Simulation summary

Formula & System & Method & Remark & Result \\
\hline
isolated system of one neutral argon atom and one neutral tantalum atom & CM-frame energies, classical scattering off the repulsive wall of the lowest electronic state found & scalar-relativistic ωB97M-V & not checked against measurements & momentum-transfer cross section (at 100 eV) 4.34 Å²; momentum-transfer cross section (at 300 eV) 2.62 Å²; momentum-transfer cross section (at 1000 eV) 1.39 Å²; momentum-transfer cross section (at 3000 eV) 0.718 Å² \\
isolated system of one neutral magnesium atom and one neutral cadmium atom & CM-frame energies, classical scattering off the repulsive wall of the lowest electronic state found & scalar-relativistic Hartree-Fock & not checked against measurements & momentum-transfer cross section (at 100 eV) 3.71 Å²; momentum-transfer cross section (at 300 eV) 2.23 Å²; momentum-transfer cross section (at 1000 eV) 1.09 Å²; momentum-transfer cross section (at 3000 eV) 0.518 Å² \\
isolated system of one neutral iodine atom and one neutral tungsten atom & CM-frame energies, classical scattering off the repulsive wall of the lowest electronic state found & scalar-relativistic Hartree-Fock & not checked against measurements & momentum-transfer cross section (at 100 eV) 6.05 Å²; momentum-transfer cross section (at 300 eV) 3.83 Å²; momentum-transfer cross section (at 1000 eV) 2.15 Å²; momentum-transfer cross section (at 3000 eV) 1.20 Å² \\
isolated system of one neutral nitrogen atom and one neutral krypton atom & CM-frame energies, classical scattering off the repulsive wall of the lowest electronic state found & scalar-relativistic CCSD(T) & not checked against measurements; less sure, as one determinant describes the pair poorly & momentum-transfer cross section (at 1000 eV) 0.688 Å²; momentum-transfer cross section (at 3000 eV) 0.300 Å² \\
isolated system of one neutral boron atom and one neutral mercury atom & CM-frame energies, classical scattering off the repulsive wall of the lowest electronic state found & scalar-relativistic r²SCAN & not checked against measurements & momentum-transfer cross section (at 100 eV) 2.74 Å²; momentum-transfer cross section (at 300 eV) 1.60 Å²; momentum-transfer cross section (at 1000 eV) 0.773 Å²; momentum-transfer cross section (at 3000 eV) 0.349 Å² \\
an isolated pair of neutral Y and Tl atoms & lowest electronic state found, classical scattering by the repulsive part of the potential, by centre-of-mass energy & scalar-relativistic PBE0 & not checked against measurements & momentum-transfer cross section (at 100 eV) 5.64 Å²; momentum-transfer cross section (at 300 eV) 3.56 Å²; momentum-transfer cross section (at 1000 eV) 2.03 Å²; momentum-transfer cross section (at 3000 eV) 1.12 Å² \\
an isolated pair of neutral Ca and Sn atoms & lowest electronic state found, classical scattering by the repulsive part of the potential, by centre-of-mass energy & scalar-relativistic r²SCAN & not checked against measurements & momentum-transfer cross section (at 100 eV) 4.69 Å²; momentum-transfer cross section (at 300 eV) 2.76 Å²; momentum-transfer cross section (at 1000 eV) 1.42 Å²; momentum-transfer cross section (at 3000 eV) 0.708 Å² \\
isolated system of one neutral potassium atom and one neutral cobalt atom & CM-frame energies, classical scattering off the repulsive wall of the lowest electronic state found & scalar-relativistic PBE0 & not checked against measurements & momentum-transfer cross section (at 100 eV) 2.99 Å²; momentum-transfer cross section (at 300 eV) 1.80 Å²; momentum-transfer cross section (at 1000 eV) 0.973 Å²; momentum-transfer cross section (at 3000 eV) 0.469 Å² \\
an isolated pair of neutral Ni and Bi atoms & lowest electronic state found, classical scattering by the repulsive part of the potential, by centre-of-mass energy & scalar-relativistic LDA & not checked against measurements & momentum-transfer cross section (at 100 eV) 4.65 Å²; momentum-transfer cross section (at 300 eV) 3.04 Å²; momentum-transfer cross section (at 1000 eV) 1.71 Å²; momentum-transfer cross section (at 3000 eV) 0.950 Å² \\
isolated system of one neutral magnesium atom and one neutral silver atom & CM-frame energies, classical scattering off the repulsive wall of the lowest electronic state found & scalar-relativistic CCSD(T) & not checked against measurements & momentum-transfer cross section (at 100 eV) 3.64 Å²; momentum-transfer cross section (at 300 eV) 2.18 Å²; momentum-transfer cross section (at 1000 eV) 1.07 Å²; momentum-transfer cross section (at 3000 eV) 0.510 Å² \\
isolated system of one neutral niobium atom and one neutral lutetium atom & CM-frame energies, classical scattering off the repulsive wall of the lowest electronic state found & scalar-relativistic PBE0 & not checked against measurements & momentum-transfer cross section (at 100 eV) 4.78 Å²; momentum-transfer cross section (at 300 eV) 3.15 Å²; momentum-transfer cross section (at 1000 eV) 1.84 Å²; momentum-transfer cross section (at 3000 eV) 1.03 Å² \\
an isolated pair of neutral Sc and Mn atoms & lowest electronic state found, classical scattering by the repulsive part of the potential, by centre-of-mass energy & scalar-relativistic r²SCAN & not checked against measurements & momentum-transfer cross section (at 100 eV) 2.88 Å²; momentum-transfer cross section (at 300 eV) 1.78 Å²; momentum-transfer cross section (at 1000 eV) 0.978 Å²; momentum-transfer cross section (at 3000 eV) 0.476 Å² \\